HSE06 on r²SCAN+rVV10 geometries run on non-polar orthorhombic (Pbcn) HfO2 with Si on 6.25% of the cation sites, clamped to the polar phase's (001) plane at -2% biaxial strain, in its own lowest orientation, one quasi-random Hf30Si2O64 cell (remark: not checked against measurements) finished: calculated E_gap (counting any defect levels) = 6.22 eV
LAK on r²SCAN geometries run on amorphous 1:4:1 indium-gallium-zinc oxide, O atom (neighbours Ga at 1.84 Å (which has 3 O), Ga at 1.85 Å (4 O), Zn at 1.98 Å (4 O); 3.17 Å from the defect) at an O vacancy (charge +1; the missing O was bonded to 2 Ga and 1 Zn; nearest metals Zn at 1.8 Å, Ga at 1.8 Å, Ga at 2.3 Å, Zn at 3.5 Å and In at 3.6 Å) (remark: not checked against measurements; a learned potential made the glass; this form is never the stable one in HSE06) finished: ¹⁷O a_iso = -48.7 MHz, principal ¹⁷O HFCC (smallest in magnitude) = -33.5 MHz, principal ¹⁷O HFCC (middle in magnitude) = -33.9 MHz, largest-magnitude ¹⁷O A-tensor principal component = -78.6 MHz
transition-state theory on rev-vdW-DF2//r²SCAN+rVV10 (no better than guessing on published processes) run on pair of bare Cu(111) and, as its reference, amorphous SiO2 with 4.1 OH/nm², initial uptake of tris(dimethylamino)silane after the inhibitor (dimethylamino)trimethylsilane (100 Pa; a full layer wherever it stays), gas-phase precursor at a pressure of 10 Pa (remark: this method missed its lab check on sticking probabilities; first steps on ideal surfaces, not a film's selectivity; one patch of a glass that a learned potential made; the slab has a lower form; this approach missed its lab check on selectivity; uptake on Cu(111) may be too high; uptake on SiO2 is rough) finished: log10 of the uptake rate ratio of Cu(111) to SiO2 at 150 °C = 29.2, log10 of the uptake rate ratio of Cu(111) to SiO2 at 250 °C = 24.1
DFT (PBEsol) run on AlN(10-10), with one NH2 on each top Al and one H on each top N, band of the N-H stretch of hydrogen-bonded NH bonded to three Al (one mode per cell) at the reacting site after the step N-H* + HfCl4 → N-HfCl3* + HCl, 0.9 nm² cell (remark: not checked against measurements; the product may have lower forms; rough, from few k-points) finished: integrated IR absorption intensity per cell, summed over both in-plane polarisations = 590 km/mol
transition-state theory on ωB97M-V//r²SCAN+rVV10 run on amorphous HfO2 with 6.7 OH per nm², tetrakis(ethylmethylamido)hafnium adsorbed on a full inhibitor layer of butylphosphonic acid (bound by BuPO3H2 + OH* → PC4H10O3* + H2O; 3.3 per nm²), 1.19 nm² cell (remark: not checked against measurements; one patch of a glass that a learned potential made; with estimated vibrations) finished: log10 of the first-order rate constant for molecular desorption in s⁻¹ at 150 °C = 11.0, log10 of the first-order rate constant for molecular desorption in s⁻¹ at 250 °C = 12.8
DD-PBE0 run on interstitial H in amorphous Ga-Zn oxide (Ga:Zn = 1:5), mean over sites, Fermi level at the conduction band minimum, against ½H2 (remark: a learned potential made the glass; not checked against measurements; some of its traps are shallow in r2SCAN, and may ionise in a larger cell) finished: energy of formation for charge state -1 = 0.00 eV
HISS run on quartz (silica) (P3221, no. 154), Os incorporated on the Si sublattice, net spin moment: 3 μB for charge -1, 2 μB for charge -2, metastable defect configuration for charge -2 (remark: this method missed its lab check) finished: ε(1-/2-) − E_v = 8.20 eV, E_c − ε(1-/2-) = 0.77 eV
r²SCAN+rVV10 run on atomic N adsorbed on bare GaAs(110), coverage 0.74 per nm² (remark: a bond of the surface opens) finished: shortest bond from adsorbate N to surface Ga = 1.89 angstrom, shortest bond from adsorbate N to surface As = 1.84 angstrom
r²SCAN-D4/SMD//B3LYP-D4 with no outer waters run on aqueous conversion of [TiCl2(H2O)4]⁺ (octahedral, doublet) to [TiCl2(H2O)5]⁺ (pentagonal bipyramidal, doublet), balanced with H2O(l) (remark: not checked against measurements) finished: ΔG°(25 °C) = 31.5 kJ mol⁻¹
HSE06 on r²SCAN geometries run on amorphous 1:2:1 indium-gallium-zinc oxide, O atom (bonded to 1 In and 2 Ga; 3.47 Å from the defect) at an O vacancy (charge +2; the missing O was bonded to 1 In, 1 Ga and 1 Zn; nearest metals Zn at 2.1 Å, Ga at 2.7 Å, In at 2.9 Å, Zn at 3.4 Å and Ga at 3.5 Å) (remark: such values missed their lab check; a learned potential made the glass; includes a lasting rearrangement of the glass) finished: nuclear quadrupole coupling constant C_Q of ¹⁷O = 6.30 MHz
rev-vdW-DF2//r²SCAN+rVV10 run on iPrOH adsorbed on amorphous Si3N4 with 4.3 NH2 and 4.3 NH per nm², non-dissociative adsorption, θ = 0.86 nm⁻² (remark: not checked against measurements; one small patch, and a learned potential made the glass; the surface is metastable, as it has a lower form) finished: E_ad (negative values indicate attraction to the surface) = -0.81 eV
r²SCAN with semicore states run on amorphous InGaZnO4 of low density (4.75 g/cm³), In atom (bonded to 5 O at 2.03 to 2.21 Å), defect-free, quenched sample 8 (remark: such values missed their lab check, which had only other elements; a learned potential made the glass) finished: ¹¹⁵In quadrupole coupling C_Q (eQV_zz/h) = -272 MHz
r²SCAN-D4//ωB97X-D3(BJ) run on the gas-phase dissociative ionization e⁻ + MeNO2 → NO2⁺ + CH3 + 2 e⁻, parent molecule: nitromethane finished: thermochemical onset at 0 K = 11.88 eV
hybrid DFT (HSE06) run on N on O's site in a stack of amorphous HfO2 and amorphous SiO2 between TiN(001) electrodes with 1.7 more O per nm², 2.1 Å from the electrode surface plane at interface 2 (a-SiO2), coordinated by 1 Si + 1 Ti, 8.6×10¹³ cm⁻² (remark: one site in one model; not checked against measurements) finished: E^f at E_F of the metal electrode, vs. N2 and O2 molecules = 3.79 eV
RPBE run on boron arsenide (BAs) (F-43m, no. 216), tensile loading in the [111] direction, uniaxial stress state finished: Cauchy stress at 1% tensile strain = 3.00 GPa, Cauchy stress at 2.5% tensile strain = 7.20 GPa, Cauchy stress at 5% tensile strain = 13.3 GPa, Cauchy stress at 7.5% tensile strain = 18.3 GPa, Cauchy stress at 10% tensile strain = 22.0 GPa, Cauchy stress at 12.5% tensile strain = 24.3 GPa
LAK on r²SCAN geometries run on amorphous In-Zn-O with In:Zn = 2:1, O atom (bonded to 3 In and 1 Zn; 2.47 Å from the defect) at interstitial H (charge -1; as H on metal; nearest metals Zn at 1.7 Å, In at 2.0 Å, Zn at 2.7 Å, In at 2.8 Å and In at 3.2 Å) (remark: such values missed their lab check; a learned potential made the glass; usually not the lowest form at this charge) finished: nuclear quadrupole coupling constant C_Q of ¹⁷O = 2.74 MHz